According to r2SCAN, Ni3In2 [P-3m1] has a V/N of 15.5 Å3/atom. At the r2SCAN level, YAu4Li2 [I4/mmm] shows an E_f of -0.72 eV/atom. According to r2SCAN, rutile MgF2 [P42/mnm] (+1% biaxial strain in the (110) plane) has a lattice parameter a of 4.637 Å, a c of 3.077 Å, a calculated density of 3.128 g/cm³, a mean NN distance of 1.989 Å, a shortest F–neighbor distance in the first coordination shell of 1.976 Å and a maximum distance from F to its first-shell neighbors of 2.013 Å. When unstrained MgF2 (sellaite, P42/mnm) is measured, the density is 3.18 g/cm³. When unstrained MgF2 (tetragonal, P42/mnm) is measured, a = 4.63, c = 3.05 Å (298 K). According to HSE06, Y6Ga2N [Fm-3m] has a V/N of 24.0 Å3/atom.